We ran rev-vdW-DF2 on CoNbSe4 (P-6m2) and found that its electronic density of states near the Fermi level (within about 0.2 eV) is 0.759 states/eV per atom.
We ran DFT (PBEsol) on LaYFe2O6 (P4/mmm) and found that its electronic density of states near the Fermi level (within about 0.2 eV) is 0.494 states/eV per atom, its electron spin polarization in an energy window around EF is -63.66 % and its highest spin moment of any atom is 2.562 μB.
We ran revPBE on β-NiAl ((001) biaxial strain, ε = -0.75%) and found that its electronic density of states near the Fermi level (within about 0.2 eV) is 0.434 states/eV per atom, its ⟨vF⟩ is 7.120 10⁵ m/s, its strain energy per atom is 0.470 meV atom⁻¹ and its average of the two in-plane principal stresses (tension taken as positive) is -0.912 GPa.
We ran DFT (PBE) on Al (Fm-3m) and found that its electronic density of states near the Fermi level (within about 0.2 eV) is 0.387 states/eV per atom, its ⟨vF⟩ is 14.97 10⁵ m/s, its Hill-averaged shear modulus GH is 32.96 GPa, its E_VRH is 86.80 GPa, its energy with respect to the hexagonal close-packed structure is -35.92 meV atom⁻¹ and its Hill-averaged Poisson ratio is 0.317. Experiment gives it a shear modulus of 26.5 GPa (298 K), a Young's modulus of 70 GPa (fcc) and a Poisson's ratio of 0.33 (fcc).
When RhCuAl2 (Fm-3m) is calculated with DFT (PBEsol), the electronic density of states near the Fermi level (within about 0.2 eV) is 0.349 states/eV per atom and the ⟨vF⟩ is 8.562 10⁵ m/s.
When Ta2GeTe (Imm2) ((010) biaxial strain, ε = -1.5%) is calculated with DFT (PBE), the electronic density of states near the Fermi level (within about 0.2 eV) is 0.245 states/eV per atom, the ⟨vF⟩ is 3.631 10⁵ m/s, the strain energy per atom is 6.327 meV atom⁻¹ and the average of the two in-plane principal stresses (tension taken as positive) is -3.410 GPa.
We ran DFT (PBE) on LaSbTe (P4/nmm) ((110) biaxial strain, ε = +1.6%) (remark: doubtful) and found that its electronic density of states near the Fermi level (within about 0.2 eV) is 0.225 states/eV per atom.
We ran DFT (PBE) on Ir7GeSi (P3m1) and found that its electronic density of states near the Fermi level (within about 0.2 eV) is 1.023 states/eV per atom.
We ran DFT (PBE) on Sn (Fm-3m) and found that its electronic density of states near the Fermi level (within about 0.2 eV) is 0.539 states/eV per atom, its ⟨vF⟩ is 14.59 10⁵ m/s, its Hill-averaged shear modulus GH is 5.13 GPa, its E_VRH is 14.87 GPa, its elastic constant C11 is 48.50 GPa and its elastic constant C12 is 47.73 GPa. In experiments on Sn (I41/amd), the Young's modulus is 44.3 GPa (298 K, commercially pure). In experiments on Sn (tetragonal, I41/amd), the shear modulus is 18 GPa (298 K).
We ran DFT (PBE) on InCuPtSn (F-43m) and found that its electronic density of states near the Fermi level (within about 0.2 eV) is 0.489 states/eV per atom and its ⟨vF⟩ is 7.549 10⁵ m/s.
We ran TPSS on D023 ZrAl3 (I4/mmm) (+1.5% biaxial strain in the (001) plane) and found that its electronic density of states near the Fermi level (within about 0.2 eV) is 0.284 states/eV per atom.
We ran DFT (PBE) on FePtPdNi (P2/m) (under uniaxial strain of +4.5% in the [100] direction) and found that its electronic density of states near the Fermi level (within about 0.2 eV) is 1.112 states/eV per atom, its ⟨vF⟩ is 2.919 10⁵ m/s, its electron spin polarization in an energy window around EF is -65.53 %, its highest spin moment of any atom is 3.170 μB, its strain energy per atom is 17.60 meV atom⁻¹ and its applied uniaxial stress (σ > 0 for tension) is 8.559 GPa.
We ran DFT-LDA on Na (I4/mmm) and found that its electronic density of states near the Fermi level (within about 0.2 eV) is 0.432 states/eV per atom, its ⟨vF⟩ is 10.99 10⁵ m/s, its Hill-averaged shear modulus GH is 3.10 GPa, its E_VRH is 8.35 GPa, its elastic constant C11 is 10.23 GPa and its elastic constant C12 is 8.59 GPa. Experiment gives Na (bcc, Im-3m) a shear modulus of 2.53 GPa (298 K) and a Young's modulus of 6.8 GPa.
When NbWS2Se2 (P3m1) is calculated with r2SCAN+rVV10, the electronic density of states near the Fermi level (within about 0.2 eV) is 0.447 states/eV per atom.
When InBi (Immm) (+1% axial strain along [100] at fixed cross-section) is calculated with DFT (PBEsol), the electronic density of states near the Fermi level (within about 0.2 eV) is 0.444 states/eV per atom, the ⟨vF⟩ is 11.40 10⁵ m/s and the applied uniaxial stress (σ > 0 for tension) is 1.042 GPa.
When Fe2CoIn (P4/mmm) is calculated with revTPSS, the electronic density of states near the Fermi level (within about 0.2 eV) is 0.714 states/eV per atom, the ⟨vF⟩ is 2.985 10⁵ m/s, the electron spin polarization in an energy window around EF is -47.37 % and the highest spin moment of any atom is 2.604 μB.
We ran revPBE on Hf2MoCN2 (P3m1) ((0001) biaxial strain, ε = -1.5%) and found that its electronic density of states near the Fermi level (within about 0.2 eV) is 0.345 states/eV per atom.
When BiTaSe4 (P-6m2) (+3% (0001) biaxial strain, out-of-plane dimension fixed) is calculated with DFT-LDA, the electronic density of states near the Fermi level (within about 0.2 eV) is 0.763 states/eV per atom.
When Ta5SbAs3 (Cm) ((001) biaxial strain, ε = +2%) is calculated with DFT (PBE), the electronic density of states near the Fermi level (within about 0.2 eV) is 0.368 states/eV per atom.
We ran r2SCAN meta-GGA on HfN (P63/mmc) and found that its electronic density of states near the Fermi level (within about 0.2 eV) is 0.328 states/eV per atom.
When ordered Zr0.5Ti0.5NbN2 (R3m) ((0001) biaxial strain, ε = -2%) is calculated with DFT (PBEsol), the electronic density of states near the Fermi level (within about 0.2 eV) is 0.422 states/eV per atom and the average of the two in-plane principal stresses (tension taken as positive) is -9.550 GPa.
When CoNiSi2 (P21) (under uniaxial strain of -1% in the [100] direction) is calculated with DFT (PBEsol), the electronic density of states near the Fermi level (within about 0.2 eV) is 0.399 states/eV per atom, the strain energy per atom is 0.865 meV atom⁻¹ and the applied uniaxial stress (σ > 0 for tension) is -2.526 GPa.
When CuTaSe3 (Amm2) is calculated with DFT (PBE), the electronic density of states near the Fermi level (within about 0.2 eV) is 0.487 states/eV per atom.
We ran DFT (PBE) on CoNiSi4 (P4/mmm) (under uniaxial strain of -0.8% in the [100] direction) and found that its electronic density of states near the Fermi level (within about 0.2 eV) is 0.181 states/eV per atom.
When SrLaSn2O6 (R32) is calculated with r2SCAN meta-GGA, the electronic density of states near the Fermi level (within about 0.2 eV) is 0.106 states/eV per atom.
When ordered NaIn0.5Al0.5 (F-43m) (at the lattice parameters of Na2InGa) is calculated with r2SCAN meta-GGA, the electronic density of states near the Fermi level (within about 0.2 eV) is 0.113 states/eV per atom.
When NiCoPtAl3 (P4mm) is calculated with DFT (PBEsol), the electronic density of states near the Fermi level (within about 0.2 eV) is 0.476 states/eV per atom.
We ran LDA+SOC on Ni2BiBr (R-3m) (under an applied pressure of 2 GPa) and found that its electronic density of states near the Fermi level (within about 0.2 eV) is 0.721 states/eV per atom and its ⟨vF⟩ is 3.148 10⁵ m/s.
We ran WC on HfWRu2 (Pmmm) and found that its electronic density of states near the Fermi level (within about 0.2 eV) is 1.020 states/eV per atom and its ⟨vF⟩ is 3.728 10⁵ m/s.
We ran DFT (PBEsol) on B2 LuHg and found that its electronic density of states near the Fermi level (within about 0.2 eV) is 0.717 states/eV per atom, its ⟨vF⟩ is 4.981 10⁵ m/s, its intraband plasma frequency ωp (isotropic average) is 5.146 eV and its product of resistivity and electron mean free path, averaged over directions is 11.91 10⁻¹⁶ Ω m².
We ran DFT-LDA on SnC (Imm2) and found that its electronic density of states near the Fermi level (within about 0.2 eV) is 0.265 states/eV per atom.
We ran rev-vdW-DF2 on Mo2Co (Fm-3m) and found that its electronic density of states near the Fermi level (within about 0.2 eV) is 1.323 states/eV per atom.